First-principles data

When a recoil event initiated on the aluminum sublattice of aluminum antimonide (space group F-43m) (one 9.95 eV recoil event along [-1 1 0.2] in a 144-atom cell at 0 K, 4-fold coordinated by Sb, launched 43° from the vector to a bonded neighbour, initial line of flight passing 0.6 Å from the Al atom 4.3 Å ahead) is calculated with HSE06 on r2SCAN geometries (remark: not checked against measurements), the stored defect energy after relaxation is 4.93 eV. We ran RPBE on r2SCAN geometries on a recoil event initiated on the oxygen sublattice of hafnia (192-atom baddeleyite supercell (monoclinic, a < b < c, β = 99°) at 0 K, recoiling atom bonded to 4 Hf, launched along [1 0.58 -0.25] 31° away from a bonded-neighbour direction, passing the O atom 2.8 Å ahead at 1.0 Å, one trajectory, recoil energy 35.7 eV) (remark: not checked against measurements) and found that its stored defect energy after relaxation is 5.23 eV. We ran r2SCAN molecular dynamics on a recoil event initiated on the antimony sublattice of antimony(III) telluride (tetradymite structure, PKA bonded to 6 Te, 140-atom supercell at 0 K, r2SCAN+rVV10 lattice, recoil along [-1 0.13 0.87 0.07], 18° from the nearest bond direction, impact parameter 0.9 Å with the Te atom 2.8 Å ahead) (remark: not checked against measurements) and found that its total formation energy of the relaxed defects left by a recoil of 32.6 eV is 3.13 eV and its total formation energy of the relaxed defects left by a recoil of 35.7 eV is 3.89 eV. When a recoiling O atom in InGaZnO4 (layered, Ga/Zn-ordered structure, axes b < a < c, bonded to 1 Ga and 3 In, 182-atom cell at 0 K, kicked along [-0.05 1 0.05], 39° from pointing at a bonded neighbour, on a line that passes 0.5 Å from the O atom 3.3 Å ahead, one trajectory after a recoil of 15.7 eV) is calculated with PBEsol on r2SCAN geometries (remark: not checked against measurements; may depend on the k-points and the cell's size), the stored defect energy after relaxation is 4.87 eV. We ran r2SCAN molecular dynamics on a recoiling Se atom in WSe2 (2H polytype, bonded to 3 W, 150-atom cell at 0 K, at r2SCAN+rVV10's lattice, kicked about 3° off [000-1], 128° from pointing at a bonded neighbour, on a line that passes 0.2 Å from the W atom 4.9 Å ahead) (remark: not checked against measurements) and found that its total formation energy of the relaxed defects left by a recoil of 51.4 eV is 9.10 eV. We ran r²SCAN on a recoil event initiated on the nitrogen sublattice of boron nitride (hexagonal BN structure, atom with 3 B neighbours, 192 atoms at 0 K, lattice from r2SCAN+rVV10, recoil direction [0.16 -1 0.84 0.47] (60° from a bond), passing 1.0 Å from the N atom 4.2 Å along the path, one run with a 24.8 eV recoil) (remark: not checked against measurements) and found that its stored defect energy after relaxation is 10.91 eV.